| compound | system | functional | remark | result |
|---|---|---|---|---|
| the gas-phase ion-pair formation e⁻ + [InH3]2 → InH3⁺ (as loosely held pieces) + InH3⁻ + e⁻ | - | CCSD(T)//ωB97X-D3(BJ) | not checked against measurements | thermochemical threshold energy at 0 K 10.01 eV |
| reaction chain-C6* → 2 CCC* on Al/Sc-terminated Al3Sc(111) | chain-C6: a chain of bare carbon atoms | r2SCAN+rVV10//rev-vdW-DF2 | the same calculation in rev-vdW-DF2 missed its lab check | activation barrier from the adsorbed reactant 1.47 eV |
| clean (110) surface of molybdenum | C atom (in C8H10O2Ru; bonded to 3 H and C; one of 2 alike) of the adsorbed product of the step Ru(dmbd)(CO)3 → Ru(dmbd)(CO)2* + CO* (dmbd = 2,3-dimethylbutadiene), adsorption density 0.89 nm⁻² | PBEsol ΔSCF on r2SCAN+rVV10 geometries | its lab check passed, but had no case like this; the product may have lower forms; a charge-transfer final state, so the main line may lie higher | core-level C 1s binding energy (from the Fermi level, calibrated to one measured line) 284.82 eV |
| ZrCl4 adsorbate on a bare germanium (100) substrate, p(2×2) buckled-dimer surface | molecular adsorption, coverage 0.78 nm⁻² | r2SCAN+rVV10 | - | deformation energy of the surface 0.29 eV; deformation energy of the adsorbate 1.26 eV; interaction energy of the deformed adsorbate and surface -2.80 eV; nonlocal dispersion term of the adsorption energy -0.46 eV; zero-point energy change on adsorption 0.01 eV; highest harmonic wavenumber of the adsorbate 403 cm-1 |
| gas-phase reaction CH3Br → CH3 + Br | - | PBE0-D3(BJ) | - | C-Br distance to the leaving ligand in the reactant 1.932 Å; total Wiberg-Mayer bond order to the leaving ligand 1.01; relaxed force constant of the bond that breaks 270 N/m; Bader charge on the leaving ligand in the reactant -0.15 e; electronic dissociation energy to unrelaxed fragments 341 kJ/mol |
| a-SiO2 with a surface OH coverage of 4.1 per nm² | reaction O-H* + MoCp2H2 → O-MoH(C5H5)2* + H2 (MoCp2H2 = bis(cyclopentadienyl)dihydridomolybdenum) at a full inhibitor layer of (dimethylamino)trimethylsilane (bound by SiMe3(NMe2) + H* → SiC3H9* + C2H7N; 2.8 per nm²), less one molecule per cell,, 1.45 nm² periodic slab model | HSE06-D3(BJ)//r2SCAN+rVV10 | not checked against measurements; one patch of a glass that a learned potential made; the slab has a lower form | reaction energy (from the separated reactants to the adsorbed products) 0.19 eV; reaction energy (from the separated reactants to the separated products) 0.11 eV |
| bare tungsten(110) | inhibitor layer of methoxytrimethylsilane (bound by SiMe3(OMe) → SiC4H11O* + ½ H2), 1.48 nm² periodic slab model | rev-vdW-DF2//r2SCAN+rVV10 | r2SCAN+rVV10 missed its lab check on layers' densities and losses | reaction energy per added molecule (from 0 to 0.7 per nm²) -1.11 eV; reaction energy per added molecule (from 0.7 to 1.3 per nm²) -1.00 eV |
| a-InGaZnO4 at a low density of 4.75 g/cm³ | In atom (neighbours O at 2.08, 2.12, 2.19, 2.28, 2.37 and 2.37 Å; nearest metal Zn at 3.13 Å; 2.61 Å from the defect) at interstitial H (charge +1; as a hydroxyl; nearest metals In at 2.6 Å, In at 2.6 Å, Zn at 2.8 Å, In at 2.8 Å and Zn at 3.0 Å) | LAK on r2SCAN geometries | such values missed their lab check, which had only other elements; a learned potential made the glass | quadrupole coupling C_Q of ¹¹⁵In -280 MHz; field-gradient asymmetry η 0.42 |